Within PET-OMAD-S (machine-learned potential), Li2CdSnGe2 (space group R3m, rhombohedral) is found to have a volume of 20.8 Å³ per atom.